DFT results

[DFT-r2SCAN] zirconium monosulfide (space group P4/nmm, no. 129), temp. 300 K: 50% quantile of the κ_L-weighted phonon frequency distribution for a 100 nm grain size = 93 cm^-1, 90% quantile of the κ_L-weighted phonon frequency distribution for a 100 nm grain size = 241 cm^-1
[DFT-r2SCAN] Ag2Mn2AlS6 (space group C2/m), at 300 K (remark: metallic, and in good metals electrons carry most of the heat; the lattice part leaves out scattering by electrons, so may be too high): lattice thermal conductivity κ_L in the a direction = 1.4 W/m-K, κ_ph ∥ b = 1.6 W/m-K, lattice thermal conductivity along the c axis = 0.64 W/m-K